r2SCAN run on YPd2In (space group Fm-3m) finished: bulk modulus = 114 GPa
r2SCAN run on LiYSn (space group P63/mmc) finished: bulk modulus = 56 GPa
r2SCAN run on tetragonal intermetallic RePdPt₇Pb (space group I4/mmm, #139) finished: bulk modulus = 230 GPa
r2SCAN run on rhombohedral MgTi₂SnO₆ (magnesium titanium tin oxide) (space group R3̄, #148) finished: bulk modulus = 42 GPa
r2SCAN run on cubic BaPtSi (barium platinum silicide) (space group P2₁3, #198) finished: bulk modulus = 81 GPa
r2SCAN run on hexagonal ZrTaNi₂Si₂ (zirconium tantalum nickel silicide) (space group P6̄2m, #189) finished: bulk modulus = 196 GPa
r2SCAN run on cubic intermetallic GdHfOs₄ (space group F4̄3m, #216) finished: bulk modulus = 244 GPa
r2SCAN run on tetragonal intermetallic TiRu₂Os₃Al₄ (space group P4/mmm, #123) finished: bulk modulus = 243 GPa
r2SCAN run on tetragonal intermetallic NiCu₂ (space group I4/mmm, #139) finished: bulk modulus = 186 GPa
PBE run on tetragonal Zr₂Sb (zirconium antimonide) (space group I4/mmm, #139) finished: bulk modulus = 107 GPa
r2SCAN run on NaZnSb (space group P4/nmm) finished: bulk modulus = 34 GPa
r²SCAN+rVV10 run on rhombohedral WLi₂KO₃F₃ (space group R3, #146) finished: bulk modulus = 56 GPa
r2SCAN run on PtSnS (space group Pca21) finished: bulk modulus = 126 GPa
r2SCAN run on tetragonal Bi₂YO₄I (space group P4/mmm, #123) finished: bulk modulus = 73 GPa
r2SCAN run on tetragonal intermetallic Gd₄Ag₉In₃ (space group I4/mmm, #139) finished: bulk modulus = 79 GPa
r2SCAN run on orthorhombic YCoIr₂B₂ (yttrium cobalt iridium boride) (space group Cmmm, #65), ISPIN = 1 finished: bulk modulus = 249 GPa
r2SCAN run on hexagonal EuMgSi (europium magnesium silicide) (space group P6̄2m, #189) finished: bulk modulus = 51 GPa
PBE run on La3Ta2N6 (space group I4/mmm) finished: bulk modulus = 162 GPa
r²SCAN+rVV10 run on Ni2In-type Rb₂S (space group P6₃/mmc, #194) finished: bulk modulus = 22 GPa
r2SCAN run on orthorhombic intermetallic GdNiPb (space group Pnma, #62) finished: bulk modulus = 88 GPa
PBE run on trigonal V₃B₂S₂ (space group P3̄m1, #164) finished: bulk modulus = 204 GPa
r²SCAN+rVV10 run on tetragonal Cs₃VF₆ (cesium vanadium fluoride) (space group I4/m, #87) finished: bulk modulus = 38 GPa
r²SCAN+rVV10 run on tetragonal TlAgSnTe₄ (thallium silver tin telluride) (space group I4̄, #82) finished: bulk modulus = 29 GPa
PBE run on GdPd2In (space group Fm-3m) finished: bulk modulus = 98 GPa